## Si-Si oxidation in the Si(SiH3)F2-SiH3 silicon cluster model by H2O2(aq), stepwise oxidation mechanism, 2 additional explicit waters, etchant concentration 1 mol/L
r2SCAN-D4/SMD//B3LYP-D4 results
remark: this method missed its lab check
G_rel of the reactant complex (RC) at 25 °C, with the infinitely separated reactants set to zero: 19.7 kJ mol⁻¹
ΔGIM relative to the sum of the isolated reactants (adduct intermediate, T = 25 °C): 31.0 kJ mol⁻¹
ΔG(isolated reactants → TS2) at 25 °C (Si-O formation, Si-Si and O-O cleavage and 2 H transfers in TS2): 40.6 kJ mol⁻¹
relative Gibbs energy of the post-reaction complex (25 °C, separated reactants as zero): -517.7 kJ mol⁻¹

## the aqueous cleavage of the Ti-O bond of Ti(OSiH3)2(OH)-OSiH3 (a cluster model of a silicate of Ti) by H3PO4, 3 further explicit waters, etchant at 1 mol/L, a path on which the metal first binds the new group
r2SCAN-D4/SMD//B3LYP-D4 results
remark: this method missed its lab check; includes the metal's uptake of water; the metal may hold too few waters; forms with a further bridge, which can be much lower, were left out
G_rel of the reactant complex (RC) at 25 °C, with the infinitely separated reactants set to zero: -7.3 kJ mol⁻¹
Gibbs free energy of the first transition state (Ti-O bond formation) relative to the separated reactants at 25 °C: 23.0 kJ mol⁻¹
relative free energy ΔG of IM1 at 25 °C (bond still intact, new ligand other than water at the metal centre, separated reactants taken as zero): -32.0 kJ mol⁻¹
ΔG(separated reactants → Int2) at 25 °C, with the bond still intact and a new ligand other than water on the metal: -11.2 kJ mol⁻¹
relative Gibbs energy of the post-reaction complex (25 °C, separated reactants as zero): -6.4 kJ mol⁻¹

## aqueous-phase hydrolysis of the Cd-Te linkage by water in the Cd(OH)(H2O)2-TeH cluster representing CdTe, neat H₂O, hydrolytic route, 3 added explicit H₂O
r2SCAN-D4/SMD//B3LYP-D4 results
remark: this method missed its lab check; a structure keeps a stray imaginary mode; includes the metal's uptake of water; the metal may hold too few waters
G_rel of the reactant complex (RC) at 25 °C, with the infinitely separated reactants set to zero: -15.4 kJ mol⁻¹
G(TS) − ΣG(isolated reactants) for Cd–Te bond cleavage at 25 °C: 46.8 kJ mol⁻¹
relative Gibbs energy of the post-reaction complex (25 °C, separated reactants as zero): 40.1 kJ mol⁻¹

## aqueous cleavage of the Sn-O bond of Sn(OH)3-OIn(OH)2(H2O) (a cluster model of an oxide of In, Ga, Zn or Sn, such as IGZO or ITO) by H2O2 (keeping its O-O bond), extra explicit waters: 3, etchant: 1 M, path: new group binds to the metal first
LC-ωPBE-D3(BJ)/SMD//B3LYP-D4 results
remark: this method missed its lab check; includes the metal's uptake of water; the metal may hold too few waters; forms with a further bridge, which can be much lower, were left out
G_rel of the reactant complex (RC) at 25 °C, with the infinitely separated reactants set to zero: -86.9 kJ mol⁻¹
ΔG_TS1 referenced to the separate reactants (Sn–O bond making and H transfer, T = 25 °C): -62.4 kJ mol⁻¹
Gibbs free energy of the intermediate (bond intact, new non-water ligand on the metal) relative to the separated reactants at 25 °C: -89.8 kJ mol⁻¹
ΔG‡(TS2) with respect to the separated reactants for Sn–O bond scission at 25 °C: -39.8 kJ mol⁻¹
relative Gibbs energy of the post-reaction complex (25 °C, separated reactants as zero): -58.8 kJ mol⁻¹

## HF-induced Si–Si bond scission in the silicon model cluster Si(OH)3–Si(SiH3)3 in the aqueous phase, 3 extra explicit H2O, [etchant] = 1 M, associative pathway
ωB97M-V/C-PCM//B3LYP-D4 results
remark: this method missed its lab check
G_rel of the reactant complex (RC) at 25 °C, with the infinitely separated reactants set to zero: 21.9 kJ mol⁻¹
Gibbs free energy of the first transition state (Si-F bond formation) relative to the separated reactants at 25 °C: 62.8 kJ mol⁻¹
free energy of intermediate 1 (adduct) at 25 °C with respect to the separated reactants: 51.5 kJ mol⁻¹
free energy of the second transition state (Si–Si bond breaking) with respect to the isolated reactants at 25 °C: 62.9 kJ mol⁻¹
Gibbs free energy change at 25 °C from the separated reactants to the second intermediate, with the bond broken and a new group bonded to the central atom: 44.2 kJ mol⁻¹
relative Gibbs energy of the post-reaction complex (25 °C, separated reactants as zero): -94.1 kJ mol⁻¹

## the aqueous cleavage of the Ge-Si bond of GeH2(SiH3)-SiH3 (a cluster model of SiGe) by water, 6 further explicit waters, in pure water, direct path with no adduct
r2SCAN-D4/SMD//B3LYP-D4 results
remark: this method missed its lab check
G_rel of the reactant complex (RC) at 25 °C, with the infinitely separated reactants set to zero: 20.7 kJ mol⁻¹
ΔG of the intermediate vs. separated reactants (bond broken, new group bound to the center, 25 °C): 175.0 kJ mol⁻¹
relative Gibbs energy of the post-reaction complex (25 °C, separated reactants as zero): 32.7 kJ mol⁻¹

## cleavage of the Si–H bond in the silicon cluster model Si(SiH3)3–H by HF in aqueous solution, 2 extra explicit H2O, [etchant] = 1 M, associative pathway
ωB97M-V/SMD//B3LYP-D4 results
remark: this method missed its lab check
G_rel of the reactant complex (RC) at 25 °C, with the infinitely separated reactants set to zero: 30.8 kJ mol⁻¹
ΔGIM relative to the sum of the isolated reactants (adduct intermediate, T = 25 °C): 113.7 kJ mol⁻¹
Gibbs free energy of TS2 (Si–H cleavage and 2 H transfers) relative to the separated reactants at 25 °C: 134.1 kJ mol⁻¹
relative Gibbs energy of the post-reaction complex (25 °C, separated reactants as zero): -26.7 kJ mol⁻¹

## HF-induced Si–Si bond scission in the silicon model cluster Si(SiH3)(OH)2–SiH3 in the aqueous phase, no additional explicit H2O molecules, 1 mol/L etchant, direct route without an adduct
r2SCAN-D4/SMD//B3LYP-D4 results
remark: this method missed its lab check
G_rel of the reactant complex (RC) at 25 °C, with the infinitely separated reactants set to zero: 1.4 kJ mol⁻¹
Gibbs energy of the transition state relative to the separated reactants (Si-F forming, Si-Si breaking and H transfer, 25 °C): 132.9 kJ mol⁻¹
relative Gibbs energy of the post-reaction complex (25 °C, separated reactants as zero): -134.6 kJ mol⁻¹

## Si-N cleavage by F⁻(aq) + NH4⁺(aq) in Si(NH2)(OH)2-NH2 (SiN cluster model), 3 extra explicit H2O, [preassociated etchant] = 1 M, associative mechanism
ωB97M-V/SMD//B3LYP-D4 results
remark: this method missed its lab check
G_rel of the reactant complex (RC) at 25 °C, with the infinitely separated reactants set to zero: 24.0 kJ mol⁻¹
Gibbs free energy of the first transition state (Si-F bond formation) relative to the separated reactants at 25 °C: 40.9 kJ mol⁻¹
free energy of intermediate 1 (adduct) at 25 °C with respect to the separated reactants: 28.4 kJ mol⁻¹
Gibbs free energy change from the separated reactants to the second intermediate, an adduct, at 25 °C: -18.2 kJ mol⁻¹
G(TS3, Si-N breaking) − ΣG(isolated reactants) at 25 °C: 1.7 kJ mol⁻¹
relative Gibbs energy of the post-reaction complex (25 °C, separated reactants as zero): -55.2 kJ mol⁻¹

## acid hydrolysis of the Si–C bond in the low-k organosilicate cluster model Si(CH3)(OH)2-CH3 by aqueous H3O⁺, dissociative reaction path, 1 M etchant, 3 added explicit waters
ωB97M-V/C-PCM//B3LYP-D4 results
remark: this method missed its lab check; probably too high, as the hydronium must stay beside the bond
G_rel of the reactant complex (RC) at 25 °C, with the infinitely separated reactants set to zero: 25.2 kJ mol⁻¹
Gibbs energy of the first transition state relative to the separated reactants (Si-C breaks and H transfer, 25 °C): 158.2 kJ/mol
Gibbs free energy of the intermediate (bond cleaved, nothing in its place) relative to the separated reactants at 25 °C: 101.4 kJ mol⁻¹
relative Gibbs energy of the post-reaction complex (25 °C, separated reactants as zero): -49.7 kJ mol⁻¹

## the aqueous cleavage of the Si-Si bond of SiH2(SiH3)-SiH3 (a cluster model of silicon) by water, 2 further explicit waters, in pure water, direct path with no adduct
DLPNO-CCSD(T)/CBS//B3LYP-D4 plus ωB97M-V/SMD solvation results
remark: this method missed its lab check
G_rel of the reactant complex (RC) at 25 °C, with the infinitely separated reactants set to zero: 26.7 kJ mol⁻¹
Gibbs energy of the transition state relative to the separated reactants (Si-O forming, Si-Si breaking and H transfer, 25 °C): 168.1 kJ mol⁻¹
relative Gibbs energy of the post-reaction complex (25 °C, separated reactants as zero): -36.0 kJ mol⁻¹

## Si-N bond breaking at SiF2-NH of the SiF2NH(SiH2NH) ring, a model cluster for silicon nitride, by HF in the presence of H3O⁺ in water, 3 extra explicit H2O, [preassociated etchant] = 1 M, associative mechanism
r2SCAN-D4/SMD//B3LYP-D4 results
remark: this method missed its lab check
G_rel of the reactant complex (RC) at 25 °C, with the infinitely separated reactants set to zero: 29.5 kJ mol⁻¹
free energy of intermediate 1 (adduct) at 25 °C with respect to the separated reactants: -82.1 kJ mol⁻¹
Gibbs free energy change from the separated reactants to the second intermediate, an adduct, at 25 °C: -80.4 kJ mol⁻¹
relative Gibbs energy of the post-reaction complex (25 °C, separated reactants as zero): -144.2 kJ mol⁻¹